Calculated properties

Crystal & Space group & Case & Functional & Remark & Result \\
\hline
disilicon dinitride oxide (Si$_{2}$N$_{2}$O) & - & N PKA, sinoite phase, lattice parameters c < b < a, knock-on atom bound to 3 Si, supercell of 200 atoms at 0 K, launched with 17.2 eV in the [-0.36 -1 0.1] direction, 69° from head-on toward a bonded neighbour, O atom 4.1 Å ahead and 0.2 Å off the launch line, single run & r2SCAN meta-GGA & not checked against measurements & potential energy over the perfect crystal's (at the trajectory's highest frame) 15.61 eV \\
molybdenum(IV) sulfide (MoS$_{2}$) & - & S PKA, 2H phase, one run with a 15.7 eV PKA bonded to 3 Mo atoms, 150-atom cell at 0 K, r2SCAN+rVV10 lattice constants, PKA launched ~3° off [10$\bar{1}$0] and 65° from the vector to a bonded neighbour, aimed 1.4 Å wide of the Mo atom 3.7 Å in front & HSE06 on r²SCAN geometries & not checked against measurements & potential energy over the perfect crystal's (at the trajectory's highest frame) 14.30 eV \\
WS2 & - & recoiling W atom, 2H polytype, bonded to 6 S, 150-atom cell at 0 K, at r2SCAN+rVV10's lattice, kicked about 3° off the line of one of its bonds, away from that neighbour, 42° from pointing at a bonded neighbour, 47° from the c axis, on a line that passes 1.3 Å from the S atom 3.8 Å ahead, one trajectory after a recoil of 20.6 eV & r²SCAN molecular dynamics & - & potential energy over the perfect crystal's (at 10.18 fs) 2.72 eV; potential energy over the perfect crystal's (at 12.79 fs) 3.87 eV; potential energy over the perfect crystal's (at 18.38 fs) 5.71 eV; potential energy over the perfect crystal's (at 27.92 fs) 6.94 eV; potential energy over the perfect crystal's (at 44.32 fs) 10.38 eV; potential energy over the perfect crystal's (at 61.82 fs) 12.81 eV \\
ordered In$_{0.5}$Ga$_{0.5}$As & - & As PKA, CuAu-ordered ZB, first shell 2 Ga and 2 In, 144 atoms per supercell, 0 K, recoil direction [-1 0.89 0.53], 12° off the closest bond, b = 0.5 Å from the Ga atom 2.4 Å downstream, single run, E$_{R}$ = 10.9 eV & HSE06 on r²SCAN geometries & not checked against measurements & potential energy over the perfect crystal's (at the trajectory's highest frame) 8.71 eV \\
tungsten(IV) selenide (WSe$_{2}$) & - & W PKA, 2H, bonded to 6 Se, 150-atom periodic cell, 0 K, lattice optimised with r2SCAN+rVV10, PKA direction about 3° off a bond, pointed at that neighbour, 3° from the closest bond, 131° off the c axis, path 0.1 Å from the Se atom lying 2.5 Å ahead, E$_{R}$ = 17.2 eV (single run) & r²SCAN molecular dynamics & - & potential energy over the perfect crystal's (at 92.72 fs) 14.18 eV; potential energy over the perfect crystal's (at 141.89 fs) 14.67 eV; potential energy over the perfect crystal's (at 209.39 fs) 13.69 eV; potential energy over the perfect crystal's (at 314.12 fs) 10.26 eV; potential energy over the perfect crystal's (at 469.79 fs) 11.44 eV; potential energy over the perfect crystal's (at 709.79 fs) 9.92 eV \\
cubic boron nitride (BN) & F$\bar{4}$3m & B PKA, primary knock-on atom with 4 bonds to N, given 35.7 eV of kinetic energy roughly 3° from [100], 53° from head-on with a bonded neighbor, aimed 0.2 Å wide of the B atom 3.6 Å ahead, one 184-atom simulation at 0 K & r2SCAN meta-GGA & not checked against measurements & potential energy over the perfect crystal's (at the trajectory's highest frame) 27.09 eV \\
hafnium dioxide (HfO$_{2}$) & - & O PKA, baddeleyite structure, monoclinic angle β = 99°, a < b < c, 0 K, cell size 192 atoms, knock-on atom 3-coordinated by hafnium, initial kinetic energy 27.1 eV, directed about 3° from [100] and 34° from one of its outward bond vectors, recoil axis offset 1.1 Å from the oxygen atom 2.8 Å ahead, single simulation & r2SCAN meta-GGA & not checked against measurements & potential energy over the perfect crystal's (at the trajectory's highest frame) 18.79 eV \\
silicon(IV) oxide (SiO$_{2}$) & - & Si PKA, low-quartz structure, supercell of 180 atoms at 0 K, struck atom bound to 4 O and launched with 32.6 eV along [-0.41 0.18 0.24 -1], 51° from the vector to a bonded atom, O at forward distance 1.1 Å and lateral offset 1.2 Å, one simulation & r²SCAN molecular dynamics & - & potential energy over the perfect crystal's (at 413.59 fs) 14.18 eV \\
cubic indium monophosphide (InP) & F$\bar{4}$3m & P PKA, struck atom bonded to 4 In, 15.7 eV transferred, single event, 144 atoms per cell, 0 K, initial momentum along [0.17 -1 0.01], 48° off the direction to a bonded atom, In lying 4.6 Å downrange at a lateral offset of 1.7 Å & r²SCAN molecular dynamics & - & potential energy over the perfect crystal's (at 435.08 fs) 10.26 eV; potential energy over the perfect crystal's (at 653.93 fs) 10.09 eV; potential energy over the perfect crystal's (at 977.42 fs) 8.73 eV \\
cubic gallium monophosphide (GaP) & F$\bar{4}$3m & Ga PKA, primary knock-on atom with 4 bonds to P, given 14.3 eV of kinetic energy roughly 3° from [110], 38° from head-on with a bonded neighbor, aimed 0.2 Å wide of the Ga atom 3.9 Å ahead, one 144-atom simulation at 0 K & HSE06 on r²SCAN geometries & not checked against measurements & potential energy over the perfect crystal's (at the trajectory's highest frame) 10.72 eV \\
Sb2Te3 & - & recoiling Te atom, tetradymite structure, bonded to 3 Sb, 140-atom cell at 0 K, at r2SCAN+rVV10's lattice, kicked about 3° off [000-1], 121° from pointing at a bonded neighbour, on a line that passes 2.2 Å from the Sb atom 4.8 Å ahead, one trajectory after a recoil of 10.9 eV & r²SCAN molecular dynamics & - & potential energy over the perfect crystal's (at 7.97 fs) 0.22 eV; potential energy over the perfect crystal's (at 10.77 fs) 0.37 eV; potential energy over the perfect crystal's (at 16.43 fs) 0.76 eV; potential energy over the perfect crystal's (at 25.15 fs) 1.44 eV; potential energy over the perfect crystal's (at 37.32 fs) 2.54 eV; potential energy over the perfect crystal's (at 54.02 fs) 4.46 eV \\
hexagonal carborundum (SiC) & P6$_{3}$mc & C PKA, polytype 4H, PKA site: one of the inequivalent sites, coordination: 4 Si, cell: 192 atoms, 0 K, recoil angle: ~3° to [10$\bar{1}$0] and 59° to a bonded neighbor's direction, impact parameter: 0.7 Å to Si at 3.5 Å along the recoil axis, recoil energy: 32.6 eV, one trajectory & r²SCAN molecular dynamics & - & potential energy over the perfect crystal's (at 270.34 fs) 18.02 eV \\
cubic aluminium antimonide (AlSb) & F$\bar{4}$3m & Al PKA, struck atom bonded to 4 Sb, 20.6 eV transferred, single event, 144 atoms per cell, 0 K, initial momentum along [-1 0.15 0.55], 46° off the direction to a bonded atom, Sb lying 5.0 Å downrange at a lateral offset of 1.2 Å & r2SCAN meta-GGA & not checked against measurements & potential energy over the perfect crystal's (at the trajectory's highest frame) 17.61 eV \\
cubic aluminium arsenide (AlAs) & F$\bar{4}$3m & Al PKA, E$_{PKA}$ = 24.8 eV, single run, coordination 4 As, 144-atom box, 0 K, recoil angle ≈3° to [111] and 3° to a PKA-to-neighbor bond vector, impact parameter b = 0.1 Å for As 2.5 Å ahead & r²SCAN molecular dynamics & - & potential energy over the perfect crystal's (at 37.09 fs) 6.03 eV; potential energy over the perfect crystal's (at 54.31 fs) 10.43 eV; potential energy over the perfect crystal's (at 81.99 fs) 15.35 eV; potential energy over the perfect crystal's (at 122.46 fs) 18.32 eV; potential energy over the perfect crystal's (at 180.34 fs) 18.15 eV; potential energy over the perfect crystal's (at 272.87 fs) 17.53 eV \\